{"compound": "SrV₂O₆", "space_group": "Pnma", "method": "a fit to the RPA's screening (on r2SCAN's bands)", "screening wave vector [Å⁻¹]": 1.40}
{"compound": "Hf2CAs", "space_group": "P63/mmc", "method": "the bands' velocities (r2SCAN, with PBEsol's spin-orbit correction)", "bare plasma frequency from the r2SCAN functional, after any correction for spin-orbit effects [eV]": 4.38}
{"compound": "Lu₅GeS₅", "space_group": "C2/m", "method": "the bands' velocities (r2SCAN, with PBEsol's spin-orbit correction)", "bare plasma frequency from the r2SCAN functional, after any correction for spin-orbit effects [eV]": 3.15}
{"compound": "Ti3PdAl4", "space_group": "P4/mmm", "method": "r2SCAN meta-GGA", "E_form [eV per atom]": -0.56}
{"compound": "Cu₃Ru₄O₁₂", "space_group": "Im-3", "system": "(321) slab", "method": "r2SCAN meta-GGA", "surface formation energy [J m-2]": 1.53}
{"compound": "MgTa₄VO₁₂", "space_group": "P1", "method": "Boltzmann equation in r2SCAN+U", "off-diagonal share of the phonon thermal conductivity at 300 K (Hubbard-corrected r2SCAN) [%]": 4.71, "average frequency-normalised phonon broadening at 300 K at the r2SCAN+U level [%]": 1.8}
{"compound": "Ba₃Au₄Sn₄", "space_group": "Immm", "method": "the Boltzmann equation for a metal (on r2SCAN's electron-phonon coupling, with PBEsol's spin-orbit correction)", "electron mean free path λ at 300 K (r2SCAN, with any SOC correction) [nm]": 3.4, "resistivity due to phonon scattering at 300 K, calculated with the r2SCAN functional and any correction for spin-orbit interaction [μΩ cm]": 83.93, "ρ(300 K) for 8 nm × 8 nm wire (r2SCAN, SOC-corrected where applicable) [μΩ cm]": 65.9, "electron Drude lifetime τD at T = 300 K from r2SCAN, with spin–orbit correction if any [fs]": 5.7, "ratio of the resistivity along the least conductive direction to that along the most conductive": 5.25, "phonon-limited resistivity along the most conductive direction at 300 K [μΩ cm]": 51.36}
{"compound": "B2 FeCo", "space_group": "Pm-3m", "method": "r2SCAN meta-GGA", "ratio of the two largest principal plasma energies (smaller/larger)": 1, "α_sol (flat surface) [%]": 38, "visible light transmittance of a film 10 nm thick [%]": 26, "−ε1/ε2 at 633 nm": 0.04, "reflectance at 633 nm [%]": 53, "polarization-dependent reflectance difference (633 nm) [points]": 0}
{"compound": "ScPt₂In₂", "space_group": "Pmmn", "method": "r2SCAN meta-GGA", "unscreened plasma frequency ωp from the r²SCAN functional [eV]": 4.96, "electrical resistivity of a square nanowire 8 nm wide at 300 K (r2SCAN) [μΩ cm]": 30.3, "electrical resistivity due to phonon scattering at 77 K, calculated with Ziman's formula and the r2SCAN functional [μΩ cm]": 5.44, "r2SCAN Drude scattering time τ at 300 K [fs]": 7.8, "temperature coefficient of the phonon-limited resistivity at 300 K in r2SCAN [% per K]": 0.344, "ρ_max/ρ_min over crystal directions in r2SCAN": 2.63}
{"compound": "Li₁₁TiBi₅", "space_group": "Cm", "method": "r2SCAN meta-GGA", "shear modulus G [GPa]": 21, "Young's modulus E [GPa]": 51}
{"compound": "Al₂GeTe", "space_group": "I-42d", "method": "an optimally tuned hybrid (PBE-based, with a spin-orbit correction)", "calculated difference between the minimum direct gap and the fundamental gap with the optimally tuned hybrid functional [eV]": 0.00}
{"compound": "Zr₃RhO", "space_group": "Cmcm", "system": "(001) slab", "method": "r2SCAN+rVV10", "E_vac − EF [eV]": 3.18}
{"compound": "Ta4N5", "space_group": "I4/m", "method": "r2SCAN, Reuss's bound at 300 K", "Reuss bulk modulus KR at 300 K (r2SCAN) [GPa]": 300.1}
{"compound": "AuSi", "space_group": "Cmcm", "method": "r2SCAN meta-GGA", "frequency increase Δω of the highest Raman mode on a linear contraction of 1% [1/cm]": 4.97}
{"compound": "Pd₃Sn₄", "space_group": "C2/m", "method": "DFT (PBEsol)", "volume per atom [Å³ per atom]": 20.2}
{"compound": "La2Cu2Al", "space_group": "Immm", "method": "r2SCAN meta-GGA", "net magnetic moment μ [Bohr magnetons per atom]": 0.00}
{"compound": "Ta2W5", "space_group": "I4/mmm", "method": "r2SCAN meta-GGA", "net magnetic moment μ [Bohr magnetons per atom]": 0.00}
{"compound": "K₂CoV₂O₇", "space_group": "P-42₁m", "system": "temperature: 100", "method": "Boltzmann equation in r2SCAN+U", "remark": "without scattering by spins", "average lattice thermal conductivity at 100 K from the Boltzmann transport equation with r2SCAN+U [W/(m·K)]": 2.54, "smallest principal value of the lattice thermal conductivity tensor at 100 K from the Boltzmann transport equation with r²SCAN+U [W/(m·K)]": 1.60, "ratio of maximum to minimum directional lattice thermal conductivity at 100 K from the Boltzmann transport equation with r2SCAN+U": 1.88}
{"compound": "Ba₂LaTaO₆", "space_group": "C2/m", "system": "(111) slab", "method": "r2SCAN meta-GGA", "E_vac − E_VBM [eV]": 5.47}
{"compound": "NiTeO₃", "space_group": "Pnma", "method": "r2SCANh", "volume per atom [Å³ per atom]": 11.6}
{"compound": "Pb₂Ga₂S₅", "space_group": "Pbca", "method": "r2SCAN+rVV10", "calculated density [g/cm³]": 5.74, "energy above the lowest-energy combination of other phases [meV per atom]": -4, "energy of cohesion [eV per atom]": 3.86, "lab value": "density 5.85 g/cm³ (orthorhombic, calculated from lattice parameters, X-ray diffraction)"}
{"compound": "Ba₂ThS₄", "space_group": "Pbam", "method": "HSE06 hybrid DFT", "calculated minimum direct energy gap [eV]": 3.38}
{"compound": "tavorite V(PO₄)F", "method": "r2SCAN meta-GGA", "remark": "the magnetic order is undecided", "net magnetic moment μ [Bohr magnetons per atom]": 0.14}
{"compound": "SrAg₂SiSe₄", "space_group": "I222", "method": "r2SCAN+rVV10", "calculated density [g/cm³]": 5.47, "energy above the lowest-energy combination of other phases [meV per atom]": -2, "energy of cohesion [eV per atom]": 3.85}